At the r²SCAN level, Ag4 Al1 Co2 Cu1 (P4mm, tetragonal) (remark: doubtful: the cell and its end members may not have kept one structure) shows an energy of mixing ΔE<sub>mix</sub> (reference states: Co<sub>2</sub>Cu<sub>5</sub>Al and Co<sub>2</sub>Ag<sub>5</sub>Al, both in space group Pmm2) of 53.98 meV per atom.